Relaxed structures from a DFT study of N on O's site in amorphous In-Ga-Zn oxide (In:Ga:Zn = 5:1:6)

They can include metastable forms and reference structures, such as a clean host or a free molecule. Learned potentials proposed many of the starting structures, and made any amorphous part.

A periodic cell (Ga6In30NO89Zn36, charge +1), relaxed in r2SCAN:
162
Lattice="12.7649 0 0 0 12.7649 0 0 0 12.7649" pbc="T T T"
O 5.822 1.598 0.019
Ga 4.941 12.752 0.034
In 11.3 0.213 0.051
O 12.084 7.474 0.072
In 9.233 10.518 0.06
O 3.411 4.282 0.21
O 3.276 0.832 0.325
Zn 7.023 8.244 0.496
O 7.138 10.335 0.55
Ga 1.661 12.646 0.601
Zn 10.187 7.718 0.713
O 9.313 12.531 0.763
O 8.417 6.83 0.87
O 5.256 6.976 0.863
Zn 9.074 2.286 0.993
Zn 3.437 7.762 0.972
O 0.064 4.784 1.104
O 11.082 2.032 1.277
O 9.521 4.276 1.276
O 3.894 9.69 1.548
Ga 11.319 3.863 1.681
Zn 2.143 4.459 1.73
Zn 6.163 3.762 1.79
O 10.046 9.481 1.83
O 5.269 12.413 1.838
Zn 6.541 1.103 1.911
O 2.185 6.517 1.859
In 0.11 6.952 2.032
O 0.589 9.201 1.971
O 12.012 12.277 2.022
O 2.173 12.306 2.329
In 5.877 10.451 2.397
O 10.814 6.568 2.537
In 3.537 1.1 2.649
O 8.173 1.641 2.61
Ga 5.842 6.885 2.635
O 6.754 8.505 2.575
Zn 8.9 12.447 2.706
O 2.339 2.843 2.793
In 8.784 5.727 2.756
O 5.348 2.334 2.909
In 11.838 10.424 2.917
N 6.628 5.193 3.005
In 2.548 10.344 3.098
Zn 8.582 9.121 3.18
In 11.805 1.216 3.253
O 11.704 3.379 3.447
O 7.797 10.986 3.448
Zn 2.55 6.884 3.791
O 4.543 7.071 3.839
O 9.954 0.513 4.242
O 0.323 7.199 4.22
O 4.517 10.657 4.155
O 9.044 4.193 4.312
O 6.163 4.738 4.344
O 8.775 7.454 4.31
O 0.774 10.739 4.273
Zn 8.762 2.134 4.481
In 10.915 7.391 4.528
O 2.586 8.719 4.519
O 11.111 9.503 4.601
O 2.466 5.146 4.694
O 3.65 1.043 4.772
O 0.416 1.18 4.825
In 2.383 2.95 4.908
Ga 10.786 3.994 4.909
In 5.592 2.022 5.096
Zn 0.761 8.933 5.144
In 4.594 8.665 5.246
Zn 4.425 5.351 5.284
Zn 7.342 11.105 5.368
O 11.428 5.553 5.508
Zn 0.635 12.165 5.549
Zn 7.623 4.566 5.63
Zn 0.729 5.512 5.6
O 6.208 12.714 5.712
O 6.641 9.166 5.944
In 4.235 12.024 5.914
O 7.471 2.524 6.013
O 10.533 2.629 6.12
Zn 9.863 12.65 6.099
O 4.295 3.357 6.163
O 0.898 3.508 6.231
Zn 12.399 1.978 6.415
O 4.341 6.884 6.448
In 8.274 7.852 6.456
O 8.981 10.818 6.458
O 10.389 7.932 6.65
O 11.701 12.08 6.644
In 11.059 9.977 6.706
O 2.183 11.991 6.76
O 4.205 10.06 6.925
O 7.554 5.925 6.95
O 0.393 9.236 7.077
Zn 11.192 6.298 7.369
O 0.392 5.873 7.585
In 2.303 9.994 7.813
O 9.218 0.284 7.979
O 4.329 0.615 8.048
Zn 10.449 3.272 7.998
In 5.968 9.346 7.986
In 7.645 1.706 8.086
In 1.005 3.929 8.308
O 10.027 5.156 8.296
Ga 2.403 0.205 8.392
O 12.152 2.446 8.395
In 4.199 2.821 8.365
In 3.806 6.568 8.37
Zn 0.409 7.639 8.391
O 8.087 8.784 8.487
O 3.009 4.659 8.647
In 8.582 11.028 8.642
Zn 11.431 12.477 8.596
O 2.147 2.01 8.683
In 7.88 4.919 8.734
O 6.31 3.417 8.778
O 2.293 8.067 8.756
O 10.699 10.592 8.809
O 5.208 7.861 9.055
O 6.477 11 9.083
O 8.907 3.016 9.172
O 2.797 11.363 9.354
O 0.46 12.641 9.366
O 11.529 7.431 9.491
Zn 5.288 12.461 9.459
O 6.828 0.923 9.928
Zn 10.3 6.044 10.033
Zn 8.091 7.971 10.303
In 0.199 1.72 10.364
In 11.114 9.297 10.379
O 8.313 5.992 10.506
Zn 1.231 11.275 10.522
O 4.3 2.874 10.618
O 0.828 3.728 10.58
O 0.49 9.422 10.649
O 4.518 5.883 10.718
Zn 1.908 8.027 10.694
In 2.847 4.619 10.846
O 10.928 1.177 10.883
Zn 10.012 2.913 10.852
Zn 4.936 7.771 10.949
O 8.529 11.355 10.87
In 6.462 2.749 11.031
Zn 8.475 0.452 11.157
O 1.528 6.239 11.156
Zn 6.69 10.543 11.275
O 10.684 4.691 11.398
O 6.61 8.579 11.378
O 4.921 11.522 11.49
O 9.546 8.655 11.607
In 12.585 5.416 11.83
O 8.465 2.227 11.897
O 3.349 8.483 11.873
O 11.35 10.807 12.159
O 0.514 0.82 12.332
Zn 8.489 5.247 12.429
Zn 3.62 10.294 12.409
O 1.772 11.04 12.431
Zn 3.885 2.516 12.487
Zn 5.108 5.421 12.5
O 6.663 4.256 12.669
In 0.179 9.544 12.758

A periodic cell (Ga6In30NO89Zn36, charge +1), relaxed in HSE06:
162
Lattice="12.7649 0 0 0 12.7649 0 0 0 12.7649" pbc="T T T"
O 5.795 1.605 0.034
In 9.24 10.525 0.049
Ga 4.926 12.759 0.048
In 11.295 0.217 0.094
O 12.097 7.472 0.075
O 3.382 4.279 0.198
O 3.269 0.842 0.34
Zn 7.021 8.252 0.49
O 7.155 10.329 0.548
Ga 1.668 12.648 0.607
Zn 10.194 7.725 0.714
O 9.312 12.521 0.759
O 8.418 6.842 0.878
O 5.249 6.976 0.865
Zn 9.069 2.297 0.996
Zn 3.432 7.759 0.973
O 0.055 4.773 1.113
O 11.065 2.032 1.31
O 9.518 4.288 1.278
O 3.893 9.685 1.563
Ga 11.307 3.861 1.697
Zn 2.129 4.457 1.727
Zn 6.154 3.773 1.826
O 10.048 9.488 1.825
O 5.259 12.402 1.841
Zn 6.51 1.105 1.919
O 2.167 6.521 1.859
In 0.102 6.96 2.029
O 0.571 9.201 1.955
O 11.952 12.279 2.072
O 2.182 12.307 2.33
In 5.881 10.455 2.393
O 10.813 6.564 2.535
O 8.152 1.635 2.595
Ga 5.84 6.902 2.63
O 6.743 8.518 2.567
In 3.515 1.113 2.666
Zn 8.896 12.45 2.707
O 2.364 2.866 2.829
In 8.781 5.731 2.755
O 5.338 2.333 2.935
In 11.844 10.413 2.91
N 6.633 5.223 3.015
In 2.56 10.345 3.1
Zn 8.574 9.118 3.159
In 11.753 1.217 3.287
O 7.789 10.983 3.442
O 11.682 3.376 3.458
Zn 2.538 6.897 3.788
O 4.539 7.095 3.827
O 4.513 10.642 4.145
O 0.322 7.183 4.204
O 0.788 10.742 4.242
O 9.913 0.527 4.268
O 9.036 4.195 4.311
O 6.177 4.792 4.33
O 8.78 7.458 4.303
Zn 8.722 2.14 4.466
In 10.911 7.367 4.517
O 2.581 8.728 4.525
O 11.179 9.458 4.593
O 2.487 5.17 4.713
O 3.636 1.037 4.776
O 0.359 1.16 4.834
In 2.44 2.996 4.93
Ga 10.768 3.992 4.915
In 5.576 1.978 5.11
Zn 0.738 8.939 5.118
In 4.587 8.665 5.243
Zn 4.442 5.386 5.262
Zn 7.347 11.087 5.366
O 11.423 5.548 5.498
Zn 0.653 12.159 5.521
Zn 7.605 4.556 5.631
Zn 0.728 5.508 5.602
O 6.177 12.687 5.669
In 4.227 11.997 5.878
O 7.433 2.524 5.998
O 6.634 9.148 5.953
O 10.547 2.647 6.14
Zn 9.843 12.648 6.131
O 4.316 3.35 6.152
O 0.932 3.514 6.222
Zn 12.415 2.018 6.413
O 4.37 6.9 6.448
O 8.997 10.77 6.447
In 8.263 7.839 6.455
O 10.371 7.906 6.632
O 11.695 12.017 6.616
In 11.025 9.93 6.674
O 2.198 11.994 6.754
O 4.207 10.057 6.91
O 7.584 5.91 6.965
O 0.395 9.253 7.067
Zn 11.184 6.272 7.36
O 0.39 5.858 7.586
In 2.314 9.991 7.792
O 9.018 0.262 7.893
Zn 10.465 3.253 8.02
In 5.971 9.343 7.983
O 4.381 0.628 8.055
In 7.598 1.737 8.099
In 1.036 3.916 8.307
O 10.039 5.143 8.316
In 3.786 6.593 8.346
Ga 2.475 0.224 8.37
O 12.188 2.466 8.416
In 4.217 2.84 8.353
Zn 0.401 7.64 8.361
O 8.079 8.781 8.477
Zn 11.717 12.236 8.536
O 2.209 2.031 8.574
O 3.026 4.683 8.639
In 8.581 11.04 8.631
In 7.909 4.912 8.743
O 2.277 8.076 8.743
O 6.317 3.428 8.777
O 10.703 10.568 8.8
O 5.15 7.9 9.049
O 6.484 10.982 9.083
O 8.908 3.007 9.17
O 2.818 11.359 9.317
O 0.55 12.686 9.429
O 11.522 7.456 9.469
Zn 5.327 12.461 9.459
O 6.819 0.945 9.96
Zn 10.326 6.045 10.039
Zn 8.092 7.973 10.301
In 0.135 1.737 10.407
In 11.12 9.291 10.383
O 8.326 5.986 10.506
Zn 1.315 11.267 10.544
O 4.307 2.891 10.611
O 0.877 3.69 10.586
O 4.52 5.889 10.731
Zn 1.899 8.021 10.687
O 0.49 9.439 10.661
In 2.862 4.63 10.828
Zn 9.985 2.945 10.88
Zn 4.928 7.778 10.944
O 8.535 11.363 10.859
O 10.917 1.228 10.972
Zn 8.483 0.467 11.148
In 6.445 2.744 11.057
O 1.512 6.222 11.112
Zn 6.697 10.544 11.275
O 10.742 4.696 11.383
O 6.608 8.577 11.371
O 4.922 11.518 11.522
O 9.556 8.668 11.601
In 12.617 5.39 11.849
O 8.438 2.247 11.906
O 3.332 8.48 11.875
O 11.352 10.811 12.168
O 0.499 0.809 12.365
Zn 8.428 5.268 12.444
Zn 3.629 10.279 12.43
Zn 3.862 2.517 12.466
Zn 5.08 5.417 12.511
O 1.783 11.038 12.453
O 6.637 4.255 12.687
In 0.168 9.553 12.756

A periodic cell (Ga6In30NO89Zn36, net moment 1 μB), relaxed in r2SCAN:
162
Lattice="12.7649 0 0 0 12.7649 0 0 0 12.7649" pbc="T T T"
Ga 4.978 0.034 0.032
In 9.289 10.55 0.025
In 11.343 0.246 0.066
O 12.136 7.5 0.09
O 3.47 4.339 0.231
O 3.312 0.866 0.351
Zn 7.122 8.3 0.41
O 7.188 10.4 0.498
Ga 1.704 12.662 0.592
O 8.534 6.902 0.728
O 5.25 7.045 0.71
Zn 10.264 7.782 0.671
O 9.36 12.537 0.752
Zn 3.422 7.753 0.872
Zn 9.099 2.384 1.037
O 0.122 4.782 1.128
O 11.135 2.025 1.321
O 9.662 4.3 1.277
O 3.934 9.691 1.487
Ga 11.407 3.842 1.729
Zn 2.171 4.421 1.732
Zn 6.529 1.333 1.824
O 10.094 9.519 1.799
O 5.337 12.462 1.818
O 2.242 6.512 1.865
O 0.643 9.214 1.974
O 12.056 12.279 2.042
In 0.18 6.967 2.055
In 5.899 10.488 2.347
O 2.192 12.238 2.309
N 6.824 5.368 2.447
O 10.87 6.635 2.512
Ga 5.871 6.977 2.474
O 6.811 8.564 2.462
O 8.185 1.65 2.609
In 8.894 5.765 2.637
In 3.555 1.006 2.69
Zn 8.868 12.473 2.671
O 2.354 2.779 2.787
In 11.882 10.433 2.931
Zn 5.878 3.914 2.981
In 2.567 10.258 3.042
O 5.312 2.16 3.112
Zn 8.626 9.171 3.156
In 11.785 1.204 3.274
O 7.791 11.008 3.443
O 11.699 3.371 3.512
Zn 2.735 6.727 3.779
O 4.708 6.981 3.825
O 4.514 10.591 4.111
O 9.948 0.51 4.228
O 0.299 7.201 4.242
O 8.928 4.201 4.291
O 8.78 7.475 4.25
O 0.831 10.672 4.308
O 2.65 8.591 4.426
Zn 8.686 2.093 4.5
In 10.916 7.434 4.503
O 11.011 9.566 4.563
O 2.406 5.034 4.676
O 3.55 0.926 4.807
O 0.433 1.168 4.838
In 2.21 2.773 4.914
Ga 10.67 3.987 4.91
O 5.77 4.168 4.875
Zn 0.879 8.856 5.159
In 4.613 8.538 5.25
In 5.458 1.978 5.372
O 11.362 5.549 5.442
Zn 7.311 11.121 5.357
Zn 0.671 5.468 5.543
Zn 7.494 4.525 5.622
Zn 4.212 5.063 5.633
Zn 0.662 12.13 5.554
In 4.158 11.894 5.84
O 6.105 12.637 5.817
O 6.621 9.141 5.913
O 7.493 2.376 6.089
O 10.463 2.613 6.119
Zn 9.863 12.67 6.084
O 0.787 3.484 6.243
Zn 12.316 1.942 6.423
O 3.918 3.109 6.406
In 8.271 7.848 6.405
O 8.959 10.884 6.437
O 4.175 6.775 6.477
O 10.387 7.951 6.617
O 11.713 12.101 6.604
In 11.069 9.998 6.667
O 2.174 11.956 6.807
O 7.538 5.938 6.897
O 4.162 9.969 6.891
O 0.407 9.216 7.046
Zn 11.171 6.286 7.293
O 0.352 5.855 7.53
In 2.293 9.96 7.858
O 9.326 0.307 8.025
Zn 10.414 3.253 8.016
In 5.978 9.397 7.96
In 7.689 1.705 8.122
O 4.269 0.627 8.192
O 10.013 5.135 8.212
In 0.954 3.923 8.306
Zn 0.418 7.608 8.333
Ga 2.387 0.166 8.448
O 12.104 2.416 8.396
O 8.1 8.858 8.402
In 4.108 2.782 8.521
In 3.827 6.542 8.477
In 8.602 11.058 8.622
Zn 11.372 12.535 8.574
O 6.286 3.423 8.715
O 2.92 4.646 8.712
In 7.844 4.946 8.703
O 2.279 8.029 8.772
O 10.714 10.588 8.754
O 2.031 1.943 8.87
O 5.252 7.889 9.019
O 6.492 11.04 9.065
O 8.883 3.058 9.235
O 2.763 11.312 9.395
O 0.387 12.588 9.367
O 11.575 7.448 9.457
Zn 5.307 12.489 9.511
O 6.868 0.939 9.945
Zn 10.329 6.075 9.915
Zn 8.122 8.081 10.218
In 0.238 1.713 10.347
O 8.388 6.163 10.31
In 11.156 9.322 10.329
Zn 1.176 11.278 10.538
O 0.745 3.782 10.591
O 4.29 2.92 10.668
O 4.417 5.962 10.656
Zn 1.885 8 10.696
O 0.498 9.412 10.656
O 8.574 11.393 10.834
O 10.967 1.238 10.925
Zn 10.015 2.943 10.904
In 2.8 4.633 10.909
Zn 4.969 7.815 10.935
In 6.525 2.794 10.963
Zn 8.533 0.466 11.225
O 1.522 6.258 11.308
O 6.641 8.647 11.318
Zn 6.728 10.607 11.255
O 10.608 4.781 11.382
O 9.586 8.731 11.548
O 4.948 11.58 11.474
O 3.349 8.533 11.81
In 12.536 5.43 11.852
O 8.509 2.209 11.961
O 6.838 4.481 12.098
O 11.407 10.854 12.142
Zn 8.56 5.369 12.242
O 0.557 0.842 12.334
Zn 5.228 5.411 12.423
Zn 3.642 10.331 12.361
O 1.789 11.054 12.423
Zn 3.98 2.575 12.568
O 5.836 1.669 12.756
In 0.2 9.566 12.762

A periodic cell (Ga6In30NO89Zn36, net moment 1 μB), relaxed in HSE06:
162
Lattice="12.7649 0 0 0 12.7649 0 0 0 12.7649" pbc="T T T"
Ga 4.981 0.037 0.03
In 0.183 9.574 0.001
In 9.306 10.561 0.019
In 11.355 0.252 0.095
O 12.148 7.499 0.104
O 3.443 4.327 0.208
O 3.32 0.868 0.346
Zn 7.126 8.304 0.41
O 7.216 10.389 0.506
Ga 1.724 12.659 0.572
O 8.541 6.904 0.729
O 5.244 7.022 0.725
Zn 10.273 7.791 0.679
O 9.373 12.535 0.748
Zn 3.428 7.755 0.879
Zn 9.108 2.383 1.04
O 0.117 4.771 1.135
O 11.142 2.019 1.35
O 9.677 4.294 1.3
O 3.933 9.695 1.487
Ga 11.412 3.832 1.75
Zn 2.159 4.414 1.72
Zn 6.51 1.329 1.824
O 10.098 9.527 1.8
O 5.338 12.452 1.806
O 2.226 6.515 1.866
O 0.634 9.225 1.965
In 0.176 6.979 2.058
O 12.016 12.283 2.088
In 5.899 10.491 2.341
O 2.208 12.237 2.287
N 6.837 5.377 2.476
O 10.87 6.637 2.519
Ga 5.868 6.982 2.481
O 6.795 8.57 2.454
O 8.171 1.645 2.597
In 8.907 5.764 2.626
In 3.541 1.015 2.69
Zn 8.868 12.477 2.669
O 2.364 2.786 2.804
In 11.899 10.432 2.936
Zn 5.866 3.915 3.002
In 2.578 10.261 3.038
O 5.3 2.155 3.108
Zn 8.613 9.168 3.134
In 11.765 1.204 3.306
O 7.782 11.007 3.438
O 11.69 3.365 3.529
Zn 2.728 6.725 3.778
O 4.708 6.982 3.829
O 4.511 10.581 4.096
O 9.928 0.527 4.243
O 0.297 7.195 4.228
O 8.786 7.486 4.246
O 8.924 4.201 4.298
O 0.86 10.688 4.29
O 2.652 8.594 4.419
Zn 8.667 2.101 4.488
In 10.914 7.429 4.5
O 11.087 9.542 4.574
O 2.415 5.033 4.688
O 3.544 0.925 4.795
O 0.416 1.167 4.851
In 2.225 2.775 4.92
Ga 10.661 3.997 4.917
O 5.764 4.146 4.894
Zn 0.866 8.867 5.13
In 4.598 8.52 5.259
In 5.45 1.962 5.377
O 11.362 5.556 5.439
Zn 7.298 11.114 5.351
Zn 7.483 4.521 5.625
Zn 4.208 5.053 5.647
Zn 0.675 5.461 5.553
Zn 0.668 12.129 5.558
In 4.144 11.874 5.797
O 6.07 12.626 5.795
O 6.604 9.119 5.918
O 7.482 2.346 6.097
O 10.477 2.636 6.132
Zn 9.866 12.649 6.087
O 0.825 3.481 6.254
Zn 12.326 1.979 6.427
O 3.926 3.08 6.419
In 8.26 7.843 6.401
O 8.95 10.876 6.432
O 4.185 6.766 6.493
O 10.367 7.951 6.601
O 11.708 12.054 6.596
In 11.065 9.975 6.667
O 2.196 11.968 6.803
O 7.558 5.932 6.901
O 4.153 9.966 6.875
O 0.422 9.218 7.033
Zn 11.167 6.293 7.291
O 0.349 5.841 7.535
In 2.295 9.959 7.844
O 9.321 0.29 8.03
Zn 10.437 3.275 8.021
In 5.971 9.4 7.951
In 7.722 1.723 8.129
O 4.287 0.644 8.238
O 10.013 5.148 8.216
In 0.972 3.918 8.315
Zn 0.428 7.603 8.316
Ga 2.424 0.168 8.445
O 12.126 2.45 8.41
O 8.083 8.853 8.39
In 4.114 2.782 8.528
In 3.816 6.555 8.483
In 8.598 11.048 8.613
Zn 11.374 12.484 8.555
O 6.315 3.433 8.727
O 2.928 4.647 8.708
In 7.864 4.945 8.702
O 10.696 10.556 8.747
O 2.276 8.039 8.773
O 2.035 1.927 8.874
O 5.215 7.923 9.014
O 6.504 11.04 9.034
O 8.908 3.067 9.231
O 11.56 7.465 9.411
O 2.72 11.306 9.377
O 0.344 12.596 9.39
Zn 5.364 12.504 9.512
O 6.903 0.959 9.936
Zn 10.341 6.077 9.917
Zn 8.115 8.088 10.213
O 8.39 6.167 10.299
In 11.156 9.306 10.318
In 0.224 1.708 10.35
Zn 1.147 11.275 10.531
O 0.766 3.756 10.606
O 4.387 5.984 10.649
O 4.307 2.941 10.653
Zn 1.877 8 10.699
O 0.475 9.405 10.677
O 8.572 11.396 10.83
Zn 10.016 2.965 10.923
In 2.792 4.639 10.895
Zn 4.956 7.837 10.925
O 10.966 1.264 10.976
In 6.534 2.793 10.962
Zn 8.583 0.481 11.205
O 1.488 6.243 11.253
O 6.637 8.647 11.32
Zn 6.743 10.607 11.274
O 10.637 4.799 11.379
O 9.598 8.744 11.542
O 4.96 11.574 11.485
O 3.337 8.528 11.818
In 12.552 5.4 11.873
O 8.506 2.223 11.964
O 6.814 4.483 12.087
Zn 8.509 5.405 12.221
O 11.412 10.865 12.16
O 0.557 0.835 12.344
Zn 5.198 5.411 12.402
Zn 3.629 10.326 12.358
O 1.781 11.052 12.414
Zn 3.978 2.57 12.535
O 5.832 1.668 12.745
